Calculated properties

When HfV3 (Fm-3m) is calculated with r²SCAN+SOC, the V/N is 15.3 Å³/atom.
We ran r²SCAN0 on Al₃Ga₂As₅ (R3m, rhombohedral) (in the Ga₂Al₃P₅ lattice) and found that its computed Eg is 2.67 eV.
We ran DFT (r2SCAN) on TlCuTe₂ (I4̄2d, tetragonal) and found that its cell length a is 6.307 Å, its lattice constant c is 12.65 Å, its theoretical density is 6.903 g/cm^3, its nearest-neighbor distance averaged over all atoms is 2.660 Å, its minimum distance from Te to its nearest neighbors is 2.576 Å and its distance from Te to its farthest first-shell neighbor is 2.576 Å.
When Ti2CuAl (Pmmm) is calculated with DFT-LDA, the V/N is 14.3 Å³/atom.
When CdMg₃O₄ (Pmmm, orthorhombic) is calculated with DFT (r2SCAN), the ΔEf is -2.46 eV atom⁻¹.
When NiCo₃ (Pm3̄m, cubic) (pressure: 4.5 GPa) is calculated with DFT (PBEsol), the lowest zone-center optical phonon frequency (negative if imaginary) is 191.9 cm-1.
We ran DFT (PBEsol) on In₄SrBaO₈ (P3̄1m, trigonal) and found that its ΔEf is -1.82 eV atom⁻¹.
We ran rVV10 on YBiO₃ (R3̄, rhombohedral) and found that its lowest zone-center optical phonon frequency (negative if imaginary) is 93.45 cm-1.
We ran hybrid DFT (HSE06) on PbPd₂Mn (Fm3̄m, cubic) ((001) in-plane biaxial strain of -1.2%) and found that its computed Eg is 0.00 eV.
When VNbNiO₆ (P1, triclinic) is calculated with DFT (r2SCAN), the ΔEf is -2.33 eV atom⁻¹.
We ran MACE-MPA-0 (machine-learned potential) on Al₂ZnNiIr₂Nb₃ (Amm2, orthorhombic) and found that its ΔEf is -0.54 eV atom⁻¹.
We ran WC on NbPtCu4 (F-43m) and found that its ΔEf is -0.19 eV atom⁻¹.